ferric titanate (Fe2TiO5) (space group Cc) was studied in r²SCAN+U, where its shear modulus equals 88 GPa and its Young's modulus equals 230 GPa.

Within r²SCAN+U, Ni3Fe8TeO18 (space group P3) is found to have a shear modulus of 87 GPa and a Young's modulus of 228 GPa.

Within r²SCAN+U, Fe3V2O8 (space group P-1) is found to have a shear modulus of 81 GPa and a Young's modulus of 213 GPa.

Cu12Mo3O16(SO4)5 (space group Pm) was studied in r²SCAN+U, where its shear modulus equals 31 GPa and its Young's modulus equals 81 GPa.

Ga2V3S6 (space group P-3m1) was studied in r2SCAN meta-GGA, where its shear modulus equals 23 GPa and its Young's modulus equals 57 GPa.

Fe4As2O9 (space group P321) was studied in r²SCAN+U+rVV10, where its shear modulus equals 33 GPa and its Young's modulus equals 82 GPa.

KNaPdTe2 (space group Cmc21) was studied in r²SCAN+rVV10, where its shear modulus equals 12.6 GPa and its Young's modulus equals 32.8 GPa.

K12BiInSn4O18 (space group Cm) was studied in r²SCAN+rVV10, where its shear modulus equals 23 GPa and its Young's modulus equals 60 GPa.

Within r2SCAN meta-GGA, ThScAu2InSn (space group P3m1) is found to have a shear modulus of 44 GPa and a Young's modulus of 113 GPa.

Within r²SCAN+rVV10, AgMgCdInTe4 (space group I-4) is found to have a shear modulus of 13 GPa and a Young's modulus of 36 GPa.

Within r2SCAN meta-GGA, YMn2GeSi (space group I4mm) is found to have a shear modulus of 60 GPa and a Young's modulus of 147 GPa.

Within r²SCAN+U, MnFe3In4O12 (space group P63/mmc) is found to have a shear modulus of 74 GPa and a Young's modulus of 197 GPa.

Within r²SCAN+U, iron(III) fluoride (FeF3) (space group P63/mmc) is found to have a shear modulus of 14 GPa and a Young's modulus of 40 GPa.

Within GGA-PBEsol, HfTiMn3SiH3 (space group R3m) is found to have a shear modulus of 103 GPa and a Young's modulus of 263 GPa.

NbMnFeAl (space group F-43m) was studied in r2SCAN meta-GGA, where its shear modulus equals 67 GPa and its Young's modulus equals 174 GPa.

KLiHgGe (space group P21/m) was studied in r2SCAN meta-GGA, where its shear modulus equals 6 GPa and its Young's modulus equals 15 GPa.

Within r²SCAN+U, tetragonal spinel CoV2O4 is found to have a shear modulus of 67 GPa and a Young's modulus of 181 GPa.

Within r2SCAN meta-GGA, CeTiO4 (space group C2/c) is found to have a shear modulus of 68.3 GPa and a Young's modulus of 181 GPa.

Li2Ti3VN6 (space group C2/m) was studied in r2SCAN meta-GGA, where its shear modulus equals 173 GPa and its Young's modulus equals 407 GPa.

Within r2SCAN meta-GGA, CaPd3 (space group P63/mmc) is found to have a shear modulus of 28 GPa and a Young's modulus of 77 GPa.

PO2 (space group Pnma) was studied in r²SCAN+rVV10, where its shear modulus equals 38 GPa and its Young's modulus equals 90 GPa.

Within r²SCAN+rVV10, MoSi2N4 (space group R3m) is found to have a shear modulus of 86 GPa and a Young's modulus of 213 GPa.

Within r2SCAN meta-GGA, CuSi2N3 (space group Imm2) is found to have a shear modulus of 131 GPa and a Young's modulus of 330 GPa.

Mg2VRh5B2 (space group P4/mbm) was studied in r2SCAN meta-GGA, where its shear modulus equals 98 GPa and its Young's modulus equals 254 GPa.